Computed values

| Compound | System | Functional | Remark | Log10 of the uptake rate on Mo(110) over that on bare HfO2 (250 °C) | Log10 of the uptake rate on Mo(110) over that on bare HfO2 (400 °C) | Log10 of the uptake rate on Mo(110) over that on bare HfO2 (550 °C) |
|---|---|---|---|---|---|---|
| bare Mo(110) versus bare amorphous HfO2 | initial uptake of MoOCl4 with no inhibitor, partial pressure of the precursor: 10 Pa | transition-state theory on rev-vdW-DF2//r2SCAN+rVV10 (no better than guessing on published processes) | this method missed its lab check on sticking probabilities; first steps on ideal surfaces, not a film's selectivity; one patch of a glass that a learned potential made; this approach missed its lab check on selectivity; uptake on Mo(110) may be too high; uptake on bare HfO2 may be too high | 0.0 | 0.0 | 0.2 |